Formula & Symmetry & System & Theory & Remark & Result \\
\hline
In$_{3}$Al$_{5}$P$_{6}$As$_{2}$ & No. 6 & In-site Hg (site 2 of 3), on 1 of 6 sublattice sites & SevenNet-l3i5+D3(BJ) (machine-learned potential) & - & ΔE$_{sub}$ 0.90 eV \\
perovskite LaScO$_{3}$ & - & Sc-site Cd, on 1 of 8 sublattice sites & r2SCAN+rVV10 & doubtful: it includes the strain energy of another functional's geometry & ΔE$_{sub}$ 8.60 eV \\
TiNbMo4Ru2 & R-3m & (11-20) surface, 11.0 Å film & HISS & - & electronic DOS in a window of about ±0.2 eV centered on the Fermi energy 0.746 states/eV per atom \\
Sr2NiCuSb2 & P-6m2 & Fe substituting for Ni, 1 in 4 & DFT (r2SCAN) & doubtful & ΔE$_{sub}$ 0.77 eV \\